First-principles data

compound; space group; case; method; result
cubic LaYNiCu; F-43m, no. 216; -; HSE06; "average DOS within approximately ±0.2 eV of the Fermi level 0.594 states/eV per atom; Fermi velocity averaged over the Fermi surface 5.216 10⁵ m/s"
Pd4AgSn; -; (100) film, about 8 Å thick (on the ordered crystal's own axes), with Cu for the outermost Pd; HSE06; work function φ 4.2 eV
RuSnSe; P21/c; (001) surface, 8.8 Å film; r2SCAN; average DOS within approximately ±0.2 eV of the Fermi level 0.504 states/eV per atom
orthorhombic CaEuFe4Si4; Cmmm, no. 65; -; PBEsol+U+SOC; calculated band gap 0.0 eV
trigonal MgCdSSe; P3m1, no. 156; neutral interstitial hydrogen (H(i)), 48-atom cell; PBEsol; "calculated largest energy gap near the Fermi level 1.310 eV; calculated E_gap (HOMO-LUMO) 0.000 eV"
monoclinic CdIn2SnAs3P; Cm, no. 8; -; PET-OMat-S (machine-learned potential); "vt (polycrystal) 2.209 km/s; elastic-constant Debye temperature TD 239.2 K"
monoclinic GdBiO4(001) surface; P21/c, no. 14; 3.9 Å film; HSE06; maximum atom-resolved spin moment 6.912 μB
orthorhombic BaMgAuGa2; Imm2, no. 44; -; r2SCAN; V/N 24 Å³ per atom